MgSc₂B₆ in P6/mmm by WC => N(E) within ~0.2 eV of E_F 0.241 states/eV per atom
CaMgAuIn, (110) thin film, thickness t ≈ 12 Å (ordered-cell indices), Cd substitution at the outermost In sites by r²SCAN (remark: doubtful) => N(E) within ~0.2 eV of E_F 0.557 states/eV per atom
In3Sn in Pm-3m, (111) surface, 5.4 Å film by HSE (remark: doubtful) => N(E) within ~0.2 eV of E_F 0.338 states/eV per atom
rock-salt ScAs in Fm-3m, (001) surface, 10.8 Å film by DFT-LDA => N(E) within ~0.2 eV of E_F 0.128 states/eV per atom
IrRh₂In₃, (010) thin film, ~13 Å slab cut parallel to {110} of the cubic parent structure, with Ga occupying the outermost In sites by HISS+SOC => N(E) within ~0.2 eV of E_F 0.320 states/eV per atom
Rh4Co in R-3m, (11-20) surface, 4.0 Å film by r²SCAN => N(E) within ~0.2 eV of E_F 1.301 states/eV per atom, spin polarisation of the electronic states near the Fermi level -3.40 %, maximum site-projected spin moment 2.251 Bohr magnetons
Cu3Sn2Bi in P63/mmc, (10-10) surface, 3.6 Å film by r²SCAN => N(E) within ~0.2 eV of E_F 0.513 states/eV per atom
WPt₂Ni, (100) thin film, ~10 Å thick ({110} of the parent tetragonal lattice), outermost Ni replaced by Pd by GGA-PBEsol => N(E) within ~0.2 eV of E_F 0.716 states/eV per atom
Pd₂Ni₂Zn₃ in R3̄m, (100) facet, film thickness 10.0 Å by HSE => N(E) within ~0.2 eV of E_F 0.297 states/eV per atom
TiTe₂ in P6₃mc, 2D form, 1L by vdW-DF-cx => N(E) within ~0.2 eV of E_F 0.487 states/eV per atom
Sr₄S₃ in R3̄m, (101̄1) facet, film thickness 10.9 Å by DFT-LDA => N(E) within ~0.2 eV of E_F 0.378 states/eV per atom
Sc₃IrGa₂Al₃ in P6̄2m by r²SCAN => N(E) within ~0.2 eV of E_F 0.325 states/eV per atom
ZrV₂B₂ in I4/mmm by PBEsol+SOC => N(E) within ~0.2 eV of E_F 0.506 states/eV per atom
LaFeSi2 in Cmcm by GGA-PBEsol => N(E) within ~0.2 eV of E_F 0.580 states/eV per atom
Au₂Sn in I4/mmm, (101) facet, film thickness 6.8 Å by SOGGA => N(E) within ~0.2 eV of E_F 0.356 states/eV per atom
Mg4ZrAg5 in P4/mmm, (110) surface, 8.9 Å film by HSE12s (remark: doubtful) => N(E) within ~0.2 eV of E_F 0.528 states/eV per atom
Rh2AgSn2, (100) film, about 11 Å thick (on the ordered crystal's own axes) by GGA-PBEsol => N(E) within ~0.2 eV of E_F 0.562 states/eV per atom
RuRh₂ in P3̄m1, (112̄0) facet, film thickness 6.7 Å by GGA-PBEsol => N(E) within ~0.2 eV of E_F 1.532 states/eV per atom
Y₅RhPd₄ in P4/mmm, (101) facet, film thickness 6.8 Å by r²SCAN => N(E) within ~0.2 eV of E_F 0.633 states/eV per atom
TiV₂ in I4/mmm, (110) facet, film thickness 6.4 Å by HSE => N(E) within ~0.2 eV of E_F 1.109 states/eV per atom
FeCo₂ in C2/m, (110) facet, film thickness 13.6 Å by HSEsol => N(E) within ~0.2 eV of E_F 0.341 states/eV per atom, spin polarisation of the electronic states near the Fermi level -15.34 %, maximum site-projected spin moment 3.343 Bohr magnetons
CaRhSi in P4/nmm, (100) facet, film thickness 4.1 Å by HSE => N(E) within ~0.2 eV of E_F 0.770 states/eV per atom
Hf₃TiAs₄ in P3m1, (112̄0) facet, film thickness 3.7 Å by r²SCAN (remark: doubtful) => N(E) within ~0.2 eV of E_F 0.535 states/eV per atom
Pt₂Pd₇ in P3̄1m, (112̄0) facet, film thickness 4.8 Å by HSE => N(E) within ~0.2 eV of E_F 1.028 states/eV per atom
CaCoMnGe2 in I-4m2, (100) surface, 3.9 Å film by HSE => N(E) within ~0.2 eV of E_F 0.249 states/eV per atom, spin polarisation of the electronic states near the Fermi level 85.14 %, maximum site-projected spin moment 4.073 Bohr magnetons
Ti₄MoN₄ in I4/m, (100) facet, film thickness 9.9 Å by GGA-PBEsol => N(E) within ~0.2 eV of E_F 0.554 states/eV per atom
TiPt2Cu in P4/mmm, (110) surface, 9.1 Å film by TM => N(E) within ~0.2 eV of E_F 0.399 states/eV per atom
CaPt₂Ga₂, (100) thin film, thickness ≈ 8 Å, indices referred to the ordered cell by GGA-PBEsol => N(E) within ~0.2 eV of E_F 0.443 states/eV per atom
Ag₃Cu in P6̄m2, (112̄0) facet, film thickness 4.2 Å by GGA-PBEsol => N(E) within ~0.2 eV of E_F 0.286 states/eV per atom
CaMgAu₂ in R3̄m, (112̄0) facet, film thickness 9.3 Å by r²SCAN => N(E) within ~0.2 eV of E_F 0.410 states/eV per atom
CrIr₅ in Cmmm, (010) facet, film thickness 11.4 Å by GGA-PBEsol => N(E) within ~0.2 eV of E_F 1.038 states/eV per atom, spin polarisation of the electronic states near the Fermi level 15.72 %, maximum site-projected spin moment 0.966 Bohr magnetons
Tl2RuCl2Br4 in C2/m by BLYP+SOC => N(E) within ~0.2 eV of E_F 0.546 states/eV per atom, maximum site-projected spin moment 1.338 Bohr magnetons, magnitude of the largest atomic orbital magnetic moment 0.179 Bohr magnetons